First-principles data

PBEsol gives Hf1 Zn4 Zr1 in F-43m, #216 a heat of formation of -0.27 eV per atom.
rVV10 predicts that Hf2 I6 O3 Th1 in Cm, #8 has a heat of formation of -2.16 eV per atom.
LDA gives Zn4SeS2Te in Pmm2 a heat of formation of -0.51 eV per atom.
r2SCAN gives InGa2Al2P3Sb2 in Cm a heat of formation of -0.39 eV per atom.
PBEsol predicts that Ni1 Pd1 Sb1 in F-43m, #216 has a heat of formation of -0.23 eV per atom.
MS2 gives In2 O5 Pb2 in P4/mmm, #123 (remark: doubtful: it includes the strain energy of another functional's geometry) a heat of formation of -1.12 eV per atom.
LDA gives Fe1 In2 Ru1 Sc2 in Amm2, #38 a heat of formation of -0.32 eV per atom.
rVV10 predicts that Mo1 Se4 Te4 W3 in Pmm2, #25 has a heat of formation of -0.24 eV per atom.
PET-OMat-S (machine-learned potential) gives Sm2ZnAl in P4/mmm a heat of formation of -0.37 eV per atom.
rSCAN gives NiAs-type BeTe a heat of formation of 0.08 eV per atom.
r2SCAN predicts that Ca1 Ir1 Zn1 in Imma, #74 has a heat of formation of -0.47 eV per atom.
PBEsol predicts that Ag5 In1 in R32, #155 has a heat of formation of -0.05 eV per atom.
PBEsol predicts that Sn1 Sr2 in Fm-3m, #225 has a heat of formation of -0.61 eV per atom.
SevenNet-l3i5 (machine-learned potential) predicts that Bi1 Cs1 F6 K1 Rb1 in R3, #146 has a heat of formation of -2.73 eV per atom.
LAK gives Pb1 Se1 Te1 Zn1 in P3m1, #156 (remark: doubtful: it includes the strain energy of another functional's geometry) a heat of formation of -0.53 eV per atom.
SevenNet-0 (machine-learned potential) predicts that Ca2 Mg1 Pd2 in Immm, #71 has a heat of formation of -0.68 eV per atom.
MACE-MPA-0 (machine-learned potential) predicts that Mn1 Ti2 V3 in R-3m, #166 has a heat of formation of -0.13 eV per atom.
optB86b-vdW predicts that In2 N5 Sc3 in C2/m, #12 (remark: doubtful: it includes the strain energy of another functional's geometry) has a heat of formation of -1.21 eV per atom.
PBEsol gives PbGeSi4 in Cm a heat of formation of 0.17 eV per atom.
PBEsol gives As2 Cs1 H4 Rb1 in Pm, #6 a heat of formation of -0.22 eV per atom.
LDA gives Cd1 Se1 Sn2 Te2 in C2, #5 (remark: doubtful: it includes the strain energy of another functional's geometry) a heat of formation of -0.28 eV per atom.
HSE06 gives Au2 Ba1 in P6/mmm, #191 a heat of formation of -0.72 eV per atom.
HSE06 gives Pd4InGaAl4 in C2/m a heat of formation of -0.79 eV per atom.
LDA predicts that Ge4 S2 Se3 Sn1 in R3m, #160 (remark: doubtful: it includes the strain energy of another functional's geometry) has a heat of formation of -0.37 eV per atom.